crystal, symmetry, system, functional, remark, result, measured
Rh2NiGe, Fm-3m, "neutral Ge-on-Rh antisite, 32-atom cell", DFT-PBEsol, -, mean density of states in a window of roughly ±0.4 eV centred on E_F 1.073 states/eV per atom; DOS spin polarization near E_F -18.39 %; net spin magnetization integrated over the cell 4.177 μ_B; maximum spin magnetic moment on a single atom 0.316 μ_B, -
Pb4Se2SnTe3(100), I4mm, thickness t = 8.9 Å, WC, doubtful: it includes the strain energy of another functional's geometry, surface energy σ 0.37 J m-2, -
ilmenite-type ZnTiO3, R-3, "(10-11) surface, 4.2 Å film", DFT-HSE06, -, theoretical band gap 4.70 eV, bulk ZnTiO3 (R-3): band gap 3.1 eV
TiFe4Au, F-43m, "neutral Ti-on-Au antisite, 24-atom cell", DFT-r2SCAN, doubtful, mean density of states in a window of roughly ±0.4 eV centred on E_F 0.658 states/eV per atom; DOS spin polarization near E_F -48.31 %; net spin magnetization integrated over the cell 32.65 μ_B; maximum spin magnetic moment on a single atom 2.638 μ_B, -
Hf2PtNiSi2, R3m, "(11-20) surface, 4.2 Å film", DFT (LDA), -, electron affinity 4.06 eV, -
Co2Fe3Pd(110), P4/mmm, thickness t = 5.8 Å, DFT-PBEsol, doubtful, DOS spin polarization near E_F -58.71 %, -
O6TaTi2(001), P4_2/mnm, thickness t = 13.4 Å, PBEsol+DMFT, -, largest long-lived d-shell local moment in the paramagnetic state 0.870 μ_B; max. instantaneous d moment 1.369 μ_B, -
Al5TaTi4, P4/mmm, -, MACE-MPA-0 (machine-learned potential), -, formation enthalpy -0.37 eV atom⁻¹, -
AgAl4Au3La2, C222, "Pb_Al (site 2 of 3), 1 out of 12", DFT-PBEsol, -, mean density of states in a window of roughly ±0.4 eV centred on E_F 0.528 states/eV per atom, -
Ba4AlIn3Sn4H4, P3m1, -, DFT-PBEsol, -, formation enthalpy -0.52 eV atom⁻¹, -
GaSc2Sn3(101), I4_1/amd, thickness t = 8.2 Å, optPBE-vdW, -, vacuum work function 3.87 eV, -
Cs3O5Re, Cmcm, "N_O (site 3 of 3), 1 out of 20", DFT-PBEsol, -, net spin magnetization integrated over the cell 1 μ_B; maximum spin magnetic moment on a single atom 0.605 μ_B, -
C2Hf4N3Nb, I4mm, "V_Nb^{×}, calculated in a cell of 50 atoms", DFT-HSE06, -, mean density of states in a window of roughly ±0.4 eV centred on E_F 0.199 states/eV per atom, -
Ni5Si2, Cccm, "neutral Ni vacancy (13-fold site), 28-atom cell", DFT (LDA), -, mean density of states in a window of roughly ±0.4 eV centred on E_F 0.579 states/eV per atom, -
Br5ClCs2Ir(100), I4mm, thickness t = 7.4 Å, DFT-r2SCAN, -, maximum spin magnetic moment on a single atom 0.604 μ_B, -
pyrite-type FeTe2, Pa-3, "(001) surface, 9.3 Å film", DFT-HSE06, doubtful: this k-mesh is coarse for a metal, ionization potential 5.61 eV, -
Al5As5GaP, Pmm2, "Al_As^{×} (site 5 of 5), calculated in a cell of 24 atoms", DFT-r2SCAN, "doubtful: the moment doesn't fit the electron count, so bands are partly filled on this k-mesh", net spin magnetization integrated over the cell 1 μ_B; maximum spin magnetic moment on a single atom 0.197 μ_B, -
Ba2CdH6, I4/mmm, "V_H^{×} (2-fold site), calculated in a cell of 36 atoms", PBEsol+D3(BJ), -, theoretical occupied-unoccupied gap 0.000 eV, -
FeHf2PtSb2, I-42d, "Pt_Sb^{×}, relative to the pure elements, supercell of 24 atoms", DFT-PBEsol, doubtful, defect formation enthalpy ΔH_f 2.18 eV, -
ZrInSb2, Amm2, "Ti substituting for Zr, 1 in 6", DFT-r2SCAN, -, a 4.314 Å; length of lattice vector b 4.019 Å; lattice parameter c 11.47 Å; avg. dopant–NN distance (9 neighbors) 3.054 Å; volumetric strain based on volume per atom -1.000 %, -
B3 BeTe, -, "Ge_Te, 1 out of 27", DFT-HSE06, doubtful, energy of substitution 3.61 eV, -
Ag7Al3Ca2, P2/m, "Ca_Ag^{×} (site 2 of 5), calculated in a cell of 24 atoms", DFT-PBEsol, -, mean density of states in a window of roughly ±0.4 eV centred on E_F 0.401 states/eV per atom, -
Ag2InZr(110), Fm-3m, thickness t = 4.7 Å, DFT-r2SCAN, -, vacuum work function 4.00 eV, -
Pd3Pt4(100), Immm, thickness t = 5.5 Å, DFT-r2SCAN, -, mean density of states in a window of roughly ±0.2 eV centred on E_F 1.980 states/eV per atom, -